Within DFT (r2SCAN), CaLa<sub>2</sub>Ni<sub>4</sub>Ga<sub>2</sub> (space group C2/m) (+0.75% shear strain between [001] and [010]) is found to have a density of states within about 0.2 eV of the Fermi level of 0.595 states/eV per atom, an energy relative to the unstrained cell of 0.137 meV/atom and a shear stress of 0.296 GPa.
Within DFT (r2SCAN), Mg<sub>5</sub>Zr<sub>3</sub> (space group I4/mmm) (-3% biaxial strain in the (001) plane) is found to have a strain normal to the (001) plane of 3.580 %.
C6H12AgN2O8 (space group P-1) was studied in rVV10, where its bulk modulus equals 19 GPa.
Within rev-vdW-DF2, Sn₂Zn₂TeSSe₂ (space group P3m1) (under 2 GPa) is found to have a volume of 26.2 Å³ per atom.
C9H7P3 (space group P-1) (+2% biaxial strain in the (001) plane) was studied in HSE06+D3, where its lattice constant a equals 4.327 Å, its lattice constant b equals 9.587 Å, its lattice constant c equals 13.58 Å, its density equals 1.260 g/cm³, its mean distance to the nearest neighbour equals 1.235 Å and its shortest distance from P to its first shell of neighbours equals 1.543 Å.
Within DFT (PBEsol), VMnCoPt (space group Pmmm) (remark: doubtful) is found to have a lattice constant a of 3.596 Å, a lattice constant b of 3.652 Å, a lattice constant c of 3.692 Å, a density of 12.33 g/cm³ and a mean distance to the nearest neighbour of 2.562 Å.
W<sub>3</sub>Mo<sub>2</sub> (space group Fmmm) (+1.5% uniaxial strain along [001]) was studied in MS2, where its volume equals 15.8 Å³ per atom.
Hf<sub>2</sub>Ti<sub>2</sub>In (space group Pmmm) (+1% biaxial strain in the (001) plane) was studied in DFT (PBEsol) (remark: doubtful), where its energy relative to the unstrained cell equals 1.361 meV/atom.